First-principles data

[r2SCAN] amorphous In-Ga-Zn oxide (In:Ga:Zn = 3:2:1), O atom (bonded to 2 In, 1 Ga and 1 Zn; 3.76 Å from the defect) at an O vacancy holding one H (charge +1; as H on metal; the missing O was bonded to 3 In and 1 Ga; nearest metals In at 1.9 Å, In at 2.2 Å, In at 2.6 Å, Ga at 2.7 Å and In at 3.8 Å) (remark: such values missed their lab check; a learned potential made the glass): electric quadrupole coupling constant C_Q of the O-17 nucleus = -2.49 MHz, quadrupole asymmetry parameter η = 0.57
[DD-r2SCAN] 4H-SiC [P63mc], interstitial W, net spin 1 μB at charge +1 and 0 μB at charge 0 (remark: such values missed their lab check): emission FWHM at 0 K for electron capture in charge state +1 = 0.34 eV, spectral width of the emission at T = 0 K (h⁺ capture, initial q = 0) = 0.38 eV
[r2SCAN-D4//rev-vdW-DF2] solid-state Mo4F20, molecular crystal, space group C2/m, Z = 1 in the primitive cell (remark: the same calculation in rev-vdW-DF2 missed its lab check on differences between like compounds; melting and decomposition are ignored; the crystal's vibrations may need more k-points; a very soft mode may overstate the entropy and pressure): decadic logarithm of the saturation pressure p_sat in Pa at -75 °C = -9.1, decadic logarithm of the saturation pressure p_sat in Pa at -25 °C = -3.3, decadic logarithm of the saturation pressure p_sat in Pa at 25 °C = 0.5, T_subl at p_sat = 1 Torr = 326 K
[r2SCAN] amorphous oxide with a metal composition of In:Ga:Zn = 2:2:1, Zn atom (bonded to 4 O at 1.98 to 2.09 Å), non-defective cell, melt-quench realization 8 (remark: such values missed their lab check; a learned potential made the glass): nuclear quadrupole coupling constant C_Q of ⁶⁷Zn = 16.7 MHz, quadrupole asymmetry parameter η = 0.09
[ωB97M-V//ωB97X-D3(BJ)] addition reaction MoO2I2 + SiH4 → MoO(SiH3)(OH)I2 in the gas phase (remark: not checked against measurements): 298 K reaction enthalpy = 21.2 kJ mol⁻¹, Gibbs free energy of reaction at 100 °C and 1 bar = 72.0 kJ mol⁻¹, Gibbs free energy of reaction at 200 °C and 1 bar = 85.5 kJ mol⁻¹, Gibbs free energy of reaction at 300 °C and 1 bar = 98.8 kJ mol⁻¹, Gibbs free energy of reaction at 400 °C and 1 bar = 111.8 kJ mol⁻¹
[rev-vdW-DF2] silicon interstitial in the subsurface region of Ir(111), most stable subsurface site at depths of 2.15 to 4.3 Å, 1.7 Si per nm² (remark: metastable, as a structure with a displaced host atom lies over 1 eV lower): smallest of the three silicon vibration frequencies in the rigid-lattice approximation = 487 cm^-1, wavenumber ν̃ of the second highest of three localised silicon vibrations in a static lattice = 489 cm^-1, wavenumber ν̃ of the highest of three localised silicon vibrations in a static lattice = 543 cm^-1
[PBEsol ΔSCF on r2SCAN+rVV10 geometries] amorphous SiO2 with a surface OH density of 4.1 nm⁻², Zr atom (in C8H26N4Zr; bonded to 4 N, and to 2 O of the surface) of reacted Zr(NMe2)4 (turned into C8H26N4Zr (with H2 from the slab, on O)), adsorbed at a surface density of 0.69 × 10¹⁴ per cm² (remark: its lab check passed, but had no case like this; one small patch, and a learned potential made the glass; the surface is metastable, as it has a lower form; its calibration, in a metal, may not carry over; other products may be lower; less sure for a transition metal in a compound): EB(Zr 3d5/2) (adsorbate-free surface E_vac = 0, calibrated to one experimental line) = 186.21 eV
[HSE06+D3(BJ)//r2SCAN+rVV10] 4-atom Cu cluster on bare bixbyite In2O3(111), putative global minimum, unreacted with the surface (remark: the same calculation in r2SCAN+rVV10 missed its lab check): energy released per atom when isolated adatoms aggregate into the cluster (positive if exothermic) = 0.20 eV, E_bind per atom, free-atom reference (positive = stable) = 2.50 eV